We ran PBEsol on the (100) face of Rh4CoNi5 (space group C2/m, No. 12) (12.8 Å film) and found that its density of states N(E) averaged over approximately EF ± 0.2 eV is 1.661 states/eV per atom, its spin polarization ratio near the Fermi energy is -21.42 % and its maximum atom-resolved spin moment is 1.797 μB. When the (010) face of Zr6C2O (space group Pnnm, No. 58) (5.6 Å film) is calculated with r2SCAN, the work function φ is 3.01 eV. We ran HSE06 on the (100) surface of Tl2CdGeS4 (space group I-42m) (7.7 Å film) and found that its ionization potential is 6.68 eV. When InAl4N2P3 (space group R3m, No. 160) is calculated with r2SCAN+rVV10, the cell volume per atom is 17.1 Å3/atom. When CoPt5Ni4 (space group P4/mmm) is calculated with SevenNet-0 (machine-learned potential), the ΔEf is -0.09 eV per atom. We ran HSE06 on Sc3Ru3ZnGa8 (space group R3m, No. 160) (close pair) and found that its density of states N(E) averaged over approximately EF ± 0.4 eV is 0.278 states/eV per atom. We ran SG4 on a neutral Ba vacancy (14-fold site) in Ba6PdN (space group C2/m, No. 12) (32-atom cell, from the pure elements) (remark: doubtful: it includes the strain energy of another functional's geometry) and found that its ΔEf is 1.13 eV. When the (11-20) face of SrLaPt2P2 (space group P-3m1, No. 164) (4.1 Å film) is calculated with HSE06, the work function φ is 3.52 eV. We ran PBEsol on a neutral Y interstitial in YNbSn (space group P4/nmm) (24-atom cell, from the pure elements) and found that its ΔEf is 3.34 eV. We ran EV93 on the (010) face of ordered Hg0.5Zn0.5S (space group Pna2_1, No. 33) (4.0 Å film) and found that its conduction band minimum below the vacuum level is 3.33 eV. We ran HSE06 on Cl substituting for S (4-fold site) in Sc2MnS4 (space group C2/m) (1 in 16) (remark: doubtful: it includes the strain energy of another functional's geometry) and found that its energy of substitution is 0.41 eV. When Li3SbS3 (space group R-3) is calculated with r2SCAN, the a-axis lattice constant is 7.114 angstrom and the lattice parameter c is 20.02 angstrom. When ordered W1.5Mo1.5Ni (space group P4mm, No. 99) is calculated with optB86b-vdW, the density of states N(E) averaged over approximately EF ± 0.4 eV is 0.867 states/eV per atom. When the (100) face of ordered PbSe0.75Te0.25 (space group Imm2, No. 44) (15.5 Å film) is calculated with PBEsol (remark: doubtful), the surface formation energy is 0.18 J/m². When ZrVTe4 (space group P2/m) is calculated with MACE-MPA-0 (machine-learned potential) (remark: doubtful: it includes the strain energy of another functional's geometry), the ΔEf is -0.58 eV per atom. When TaTi3Rh4Cu16 (space group P-43m) is calculated with PBEsol, the ΔEf is -0.17 eV per atom. When a neutral O vacancy (site 5 of 7) in PbFe2P4O14 (space group P-1, No. 2) (42-atom cell) is calculated with r2SCAN+rVV10 (remark: not the ground state), the net magnetic moment of the simulation cell (spin only) is 20 μB and the maximum atom-resolved spin moment is 4.126 μB. When As substituting for S in CdHg2SSe2 (space group Cm) (1 in 6) is calculated with r2SCAN, the a-axis lattice constant is 7.426 angstrom, the b-axis length is 12.89 angstrom, the lattice parameter c is 7.074 angstrom, the average distance from the dopant site to its 4 nearest neighbors is 2.569 angstrom and the ΔV_atom/V_atom is 0.434 %. When a neutral S-on-Bi antisite in Ta3Bi2S6 (space group P6_3/mcm, No. 193) (44-atom cell, from the pure elements) is calculated with r2SCAN, the ΔEf is 0.89 eV. When the (110) surface of In8Sn (space group I4/mmm) (20.4 Å film) is calculated with r2SCAN, the surface formation energy is 0.40 J/m². When the (110) face of Al2GeTe (space group I-42d, No. 122) (10.5 Å film) is calculated with MS-PBEl, the ionization potential is 4.87 eV. When a neutral O vacancy (3-fold site) in SrSiV2O8 (space group P-3, No. 147) (36-atom cell, from the pure elements) is calculated with r2SCAN, the ΔEf is 4.55 eV. When Si substituting for Al (next to 3 C) in Al8C3N4 (space group R-3m) (3.12% Si) is calculated with HISS, the density of states N(E) averaged over approximately EF ± 0.4 eV is 0.032 states/eV per atom. We ran LAK on a neutral W vacancy in TaWS4 (space group P-6m2, No. 187) (24-atom cell) and found that its density of states N(E) averaged over approximately EF ± 0.4 eV is 0.566 states/eV per atom.